Computed values

compound  space group  case  functional  remark  result
Ir5Co4  I4/mmm  -  optB88-vdW  not the ground state; doubtful: it includes the strain energy of another functional's geometry  heat of formation 0.1 eV/atom
InAuZrTe3  Cmcm  (010) surface, 7.5 Å film  SG4  -  electron work function 3.9 eV